{"compound": "Mg₄Ti₂Ta₃N₉", "space_group": "C2/m", "method": "r2SCAN, from the optical spectrum", "free-carrier plasma frequency ωp [eV]": 3.56}
{"compound": "CaScAlSi2", "space_group": "Pnma", "method": "r2SCAN meta-GGA", "total magnetic moment per atom [μ_B/atom]": 0.00}
{"compound": "La5NdAl6O18", "space_group": "P321", "method": "r2SCAN meta-GGA", "average volume per atom [Å³ per atom]": 10.9}
{"compound": "ScAsS", "space_group": "P4/nmm", "system": "(110) surface plane", "method": "r2SCAN meta-GGA", "work function [eV]": 4.47}